| formula | space group | functional | ε″ (interband, 3 eV) | ε″ (interband, 5 eV) |
|---|---|---|---|---|
| Al$_{2}$Ga$_{4}$La$_{3}$ | #12 | r2SCAN | 14 | 9.2 |